ordered AcLuTe2.5S0.5 (Cm) / PET-MAD-S 1.6 (machine-learned potential) / lowest Γ-point phonon frequency excluding acoustic modes (imaginary reported as negative): 40.09 cm-1
HfNbO4 (I-4m2), under 16 GPa / MACE-MPA-0 (machine-learned potential) / atomic volume: 12.4 Å³/atom